Computed values

crystal; case; method; E_vac − EF [eV]
TiC; (001) film, about 13 Å thick, with Nb for the outermost Ti; GGA-PBEsol; 3.63